Simulation summary

Ga5 Pt1 Sc1 (P4/mmm) by r2SCAN → states at the Fermi level per eV per atom of its element (Sc 3d) 0.54, states at the Fermi level per eV per atom of its element (Pt 5d) 0.18, states at the Fermi level per eV per atom of its element (Ga 4s) 0.085, states at the Fermi level per eV per atom of its element (Ga 4p) 0.20
C6H11N3 (C2/c) by r2SCAN+rVV10 shifted to the HSE06 gap → onset of direct absorption at 1 per μm 5.43 eV, theoretical onset above band gap 0.06 eV, onset of direct absorption at 10 per μm 5.61 eV, direct absorption at 589 nm 0.00 per μm, efficiency of an ideal solar cell 0.5 μm thick by direct absorption 0.0 %